DFT results

We ran r2SCAN on In2TcTh6 [P-62m] and found that its Bader volume averaged over Th sites is 29.2 Å^3, its Bader volume averaged over Tc sites is 24.5 Å^3 and its Bader volume averaged over In sites is 30.9 Å^3. We ran r²SCAN shifted to the HSE06 gap with spin–orbit coupling on HfNAt [Pmmn] and found that its computed offset of the absorption onset above the band gap is 1.23 eV, its direct optical absorption onset E_onset at 10 μm⁻¹ is 3.18 eV, its α at 589 nm (direct transitions only) is 0.55 per μm and its photovoltaic efficiency limit of a 0.5 μm film from direct optical transitions is 13.3 %.